Computed values

| Compound | Space group | Functional | Result |
|---|---|---|---|
| Ti4GeC2 | Cmcm | r²SCAN | electrons per atom (filled shells, C 2p) 3.4; band centre from the Fermi level (filled shells, C 2p) -3.31 eV |
| Sc3Zr2Zn3 | Immm | r²SCAN | electrons per atom (filled shells, Sc 3d) 2.1; band centre from the Fermi level (filled shells, Sc 3d) -1.49 eV; electrons per atom (filled shells, Zr 4d) 3.3; band centre from the Fermi level (filled shells, Zr 4d) -1.55 eV; electrons per atom (filled shells, Zn 3d) 9.9; band centre from the Fermi level (filled shells, Zn 3d) -7.27 eV |
| Rb2Ba3Cu2Sb2S10 | C2/m | r²SCAN+rVV10 | electrons per atom (filled shells, Rb 4p) 6.0; band centre from the valence band top (filled shells, Rb 4p) -11.21 eV; electrons per atom (filled shells, Ba 5p) 6.0; band centre from the valence band top (filled shells, Ba 5p) -12.77 eV; electrons per atom (filled shells, Cu 3d) 9.7; band centre from the valence band top (filled shells, Cu 3d) -1.89 eV |
| C13H10N2O4 | P-1 | r²SCAN+rVV10 | electrons per atom (filled shells, C 2p) 2.8; band centre from the valence band top (filled shells, C 2p) -4.29 eV; electrons per atom (filled shells, H 1s) 0.7; band centre from the valence band top (filled shells, H 1s) -5.14 eV; electrons per atom (filled shells, O 2p) 4.4; band centre from the valence band top (filled shells, O 2p) -3.28 eV |
| Zn8GaAl6 | P-3 | r²SCAN | electrons per atom (filled shells, Al 3p) 2.6; band centre from the Fermi level (filled shells, Al 3p) -4.56 eV |
| PrNiSi2 | Cmcm | r²SCAN | electrons per atom (filled shells, Pr 5d) 2.4; band centre from the Fermi level (filled shells, Pr 5d) -2.72 eV; electrons per atom (filled shells, Ni 3d) 8.9; band centre from the Fermi level (filled shells, Ni 3d) -2.43 eV; electrons per atom (filled shells, Si 3p) 2.8; band centre from the Fermi level (filled shells, Si 3p) -3.33 eV |
| K3NaZn2Ge2 | Pm | r²SCAN | electrons per atom (filled shells, K 3p) 6.0; band centre from the valence band top (filled shells, K 3p) -15.21 eV; electrons per atom (filled shells, Zn 3d) 10; band centre from the valence band top (filled shells, Zn 3d) -7.19 eV; electrons per atom (filled shells, Ge 4s) 1.7; band centre from the valence band top (filled shells, Ge 4s) -7.65 eV |
| Zr5TaC6 | C2/m | r²SCAN | electrons per atom (filled shells, Zr 4d) 2.8; electrons per atom (filled shells, Ta 5d) 3.5; electrons per atom (filled shells, C 2p) 3.3; band centre from the Fermi level (filled shells, C 2p) -3.18 eV |
| (HCl)2(Br2) | P-1 | r²SCAN+rVV10 | electrons per atom (filled shells, H 1s) 0.4; band centre from the valence band top (filled shells, H 1s) -5.49 eV; electrons per atom (filled shells, Br 4p) 5.0; band centre from the valence band top (filled shells, Br 4p) -1.85 eV; electrons per atom (filled shells, Cl 3p) 5.3; band centre from the valence band top (filled shells, Cl 3p) -2.48 eV |
| HfCoIrZn | F-43m | r²SCAN | electrons per atom (filled shells, Hf 5d) 3.3; band centre from the Fermi level (filled shells, Hf 5d) -2.87 eV; electrons per atom (filled shells, Co 3d) 7.9; band centre from the Fermi level (filled shells, Co 3d) -1.73 eV; electrons per atom (filled shells, Ir 5d) 8.2; band centre from the Fermi level (filled shells, Ir 5d) -2.90 eV |
| BaSr2LaRh | P4/mmm | r²SCAN | electrons per atom (filled shells, Ba 5p) 6.0; band centre from the Fermi level (filled shells, Ba 5p) -14.74 eV; electrons per atom (filled shells, La 5d) 2.4; band centre from the Fermi level (filled shells, La 5d) -1.41 eV; electrons per atom (filled shells, La 4f) 0.2; band centre from the Fermi level (filled shells, La 4f) -1.83 eV |
| CaY2CuAu2In3 | Amm2 | r²SCAN | electrons per atom (filled shells, Y 4d) 2.1; band centre from the Fermi level (filled shells, Y 4d) -2.42 eV; electrons per atom (filled shells, Cu 3d) 9.7; band centre from the Fermi level (filled shells, Cu 3d) -3.33 eV; electrons per atom (filled shells, Au 5d) 9.6; band centre from the Fermi level (filled shells, Au 5d) -5.05 eV |
| Sc2FeSi2 | C2/m | r²SCAN | electrons per atom (filled shells, Sc 3d) 1.9; band centre from the Fermi level (filled shells, Sc 3d) -2.01 eV; electrons per atom (filled shells, Fe 3d) 6.9; band centre from the Fermi level (filled shells, Fe 3d) -2.22 eV; electrons per atom (filled shells, Si 3p) 3.2; band centre from the Fermi level (filled shells, Si 3p) -3.19 eV |
| La2CuZn | P4/mmm | r²SCAN | electrons per atom (filled shells, Zn 3d) 9.9; band centre from the Fermi level (filled shells, Zn 3d) -7.28 eV |
| HfPd14Zn | P4/mmm | r²SCAN | electrons per atom (filled shells, Hf 5d) 2.6; band centre from the Fermi level (filled shells, Hf 5d) -3.35 eV; electrons per atom (filled shells, Pd 4d) 9.3; band centre from the Fermi level (filled shells, Pd 4d) -2.60 eV; electrons per atom (filled shells, Zn 3d) 10; band centre from the Fermi level (filled shells, Zn 3d) -6.96 eV |
| Sm7Rh3 | P63mc | r²SCAN | electrons per atom (filled shells, Sm 5d) 2.1; band centre from the Fermi level (filled shells, Sm 5d) -1.74 eV; electrons per atom (filled shells, Rh 4d) 8.4; band centre from the Fermi level (filled shells, Rh 4d) -2.63 eV |
| YFeSi | P4/nmm | r²SCAN | electrons per atom (filled shells, Y 4d) 2.2; band centre from the Fermi level (filled shells, Y 4d) -2.14 eV; electrons per atom (filled shells, Fe 3d) 6.7; band centre from the Fermi level (filled shells, Fe 3d) -2.80 eV; electrons per atom (filled shells, Si 3p) 3.3; band centre from the Fermi level (filled shells, Si 3p) -2.77 eV |
| Hf2CuZn | Fm-3m | r²SCAN | electrons per atom (filled shells, Hf 5d) 3.4; band centre from the Fermi level (filled shells, Hf 5d) -2.15 eV; electrons per atom (filled shells, Cu 3d) 9.6; band centre from the Fermi level (filled shells, Cu 3d) -3.43 eV; electrons per atom (filled shells, Zn 3d) 9.9; band centre from the Fermi level (filled shells, Zn 3d) -7.48 eV |
| Au5ZnAl2 | C2/c | r²SCAN | electrons per atom (filled shells, Au 5d) 9.7; band centre from the Fermi level (filled shells, Au 5d) -5.12 eV; electrons per atom (filled shells, Zn 3d) 10; band centre from the Fermi level (filled shells, Zn 3d) -7.75 eV; electrons per atom (filled shells, Al 3p) 2.5; band centre from the Fermi level (filled shells, Al 3p) -4.27 eV |
| Rb4MnBr6 | R-3c | r²SCAN+U+rVV10 | electrons per atom (filled shells, Rb 4p) 6.0; band centre from the valence band top (filled shells, Rb 4p) -9.47 eV; electrons per atom (filled shells, Mn 3d) 5.2; band centre from the valence band top (filled shells, Mn 3d) -3.02 eV; electrons per atom (filled shells, Br 4p) 5.7; band centre from the valence band top (filled shells, Br 4p) -1.36 eV |
| Ca2GaSnN | P21/m | r²SCAN | electrons per atom (filled shells, Ga 4s) 1.1; band centre from the Fermi level (filled shells, Ga 4s) -7.57 eV; electrons per atom (filled shells, Ga 4p) 2.0; band centre from the Fermi level (filled shells, Ga 4p) -3.87 eV; electrons per atom (filled shells, Sn 5s) 1.4; band centre from the Fermi level (filled shells, Sn 5s) -7.46 eV |
| Hf4BiAsP2 | P-6m2 | r²SCAN | electrons per atom (filled shells, As 4s) 1.5; band centre from the Fermi level (filled shells, As 4s) -11.54 eV; electrons per atom (filled shells, As 4p) 3.8; band centre from the Fermi level (filled shells, As 4p) -3.53 eV; electrons per atom (filled shells, P 3p) 3.7; band centre from the Fermi level (filled shells, P 3p) -4.59 eV |
| Ba2AgIn3 | Cm | r²SCAN | electrons per atom (filled shells, In 5p) 2.6; band centre from the Fermi level (filled shells, In 5p) -1.90 eV |
| Mg14HfSb | Amm2 | r²SCAN | electrons per atom (filled shells, Hf 5d) 3.8; band centre from the Fermi level (filled shells, Hf 5d) -1.56 eV; electrons per atom (filled shells, Sb 5s) 1.8; band centre from the Fermi level (filled shells, Sb 5s) -10.13 eV; electrons per atom (filled shells, Sb 5p) 4.4; band centre from the Fermi level (filled shells, Sb 5p) -3.74 eV |
| Pd8SnAs2 | C2/m | r²SCAN | electrons per atom (filled shells, Pd 4d) 9.3; band centre from the Fermi level (filled shells, Pd 4d) -3.03 eV; electrons per atom (filled shells, Sn 5s) 1.4; band centre from the Fermi level (filled shells, Sn 5s) -8.17 eV; electrons per atom (filled shells, Sn 5p) 2.6; band centre from the Fermi level (filled shells, Sn 5p) -3.79 eV |
| C10H15NO2 | P-1 | r²SCAN+rVV10 | electrons per atom (filled shells, N 2p) 2.2; band centre from the valence band top (filled shells, N 2p) -7.56 eV |
| Cs2KCd2Br7 | I4/mmm | r²SCAN+rVV10 | electrons per atom (filled shells, Cs 5p) 6.0; band centre from the valence band top (filled shells, Cs 5p) -6.78 eV; electrons per atom (filled shells, K 3p) 6.0; band centre from the valence band top (filled shells, K 3p) -12.39 eV; electrons per atom (filled shells, Cd 4d) 10; band centre from the valence band top (filled shells, Cd 4d) -7.27 eV |
| C7H8CuIN2O | P-1 | r²SCAN+rVV10 | electrons per atom (filled shells, C 2p) 2.6; band centre from the valence band top (filled shells, C 2p) -5.97 eV; electrons per atom (filled shells, O 2p) 4.4; band centre from the valence band top (filled shells, O 2p) -5.84 eV; electrons per atom (filled shells, I 5p) 5.6; band centre from the valence band top (filled shells, I 5p) -2.21 eV |
| KHg(SCN)3 | P21/m | r²SCAN | electrons per atom (filled shells, K 3p) 6.0; band centre from the valence band top (filled shells, K 3p) -11.76 eV; electrons per atom (filled shells, Hg 5d) 9.9; band centre from the valence band top (filled shells, Hg 5d) -6.18 eV; electrons per atom (filled shells, C 2p) 2.2; band centre from the valence band top (filled shells, C 2p) -3.88 eV |
| Dy3S4 | I-43d | r²SCAN | electrons per atom (filled shells, Dy 5d) 2.0; electrons per atom (filled shells, S 3p) 4.7; band centre from the Fermi level (filled shells, S 3p) -5.25 eV |
| CsAgAlF6 | Pnma | r²SCAN | electrons per atom (filled shells, F 2p) 5.7; band centre from the valence band top (filled shells, F 2p) -2.99 eV |
| CaRuIr2Ga4 | R-3m | r²SCAN | electrons per atom (filled shells, Ga 4p) 2.2; band centre from the Fermi level (filled shells, Ga 4p) -3.60 eV |